Computed values

tetragonal Ta2Pt (I4/mmm) by PBEsol (remark: without LO-TO splitting) => top zone-centre optical mode 180 cm^-1
BaTiAs2O8 (C2/m) by r2SCAN => lowest q = 0 optical phonon frequency ν_opt (minus sign if imaginary) 52.33 cm^-1, average high-frequency dielectric constant 3.519, polarization-averaged long-wavelength refractive index 1.876
tetragonal Zr8As3P (I4mm) by r2SCAN => density of electronic states g(E) within roughly 0.4 eV on either side of the Fermi level 0.555 states/eV per atom, maximum phonon frequency at Γ (simulation cell) 306.9 cm^-1, energy relative to the composition-weighted average of Zr2As and Zr2P in their P4/nmm forms 3.649 meV per atom
tetragonal Al2CS (I-42d) by evGW0@r²SCAN => calculated bandgap 2.73 eV
Mo5IrAl2 (P-4m2) by SevenNet-0 (machine-learned potential) => arithmetic mean of the Voigt and Reuss shear moduli 75.62 GPa, Hill-averaged Young's modulus 206.3 GPa, single-crystal elastic constant C11 388.1 GPa, single-crystal elastic constant C12 179.7 GPa, single-crystal elastic constant C13 174.1 GPa, single-crystal elastic constant C33 456.2 GPa
cubic Au4In7Pd (P-43m) by AM05 => density of electronic states g(E) within roughly 0.4 eV on either side of the Fermi level 0.411 states/eV per atom
hexagonal Ba3B2Ti3O12 (P-62m) by DSH => calculated minimum direct energy gap 5.579 eV
rhombohedral MgHg2ZnSe4 (R3m), +0.8% [0001] uniaxial strain by SevenNet-0 (machine-learned potential) (remark: without LO-TO splitting) => top zone-centre optical mode 255 cm^-1
CdSn2Br6 (C2/m) by rVV10 => bulk elastic modulus 22 GPa
monoclinic Zr6ScGa2C3 (C2/m) by HISS => volume 17.4 Å³ per atom
tetragonal RuCu8 (I4/mmm) by r2SCAN => mass density 9.561 g cm⁻³, nearest-neighbor distance averaged over all atoms 2.521 angstrom, cell parameter a 7.652 angstrom, unit-cell edge length c 3.616 angstrom, mean distance between the copper site and the 12 closest atoms 2.550 angstrom
KYS2 (R-3m), +2% biaxial strain in the (11-20) plane, other dimensions held by PET-OMAD-S (machine-learned potential) (remark: without LO-TO splitting) => top zone-centre optical mode 257 cm^-1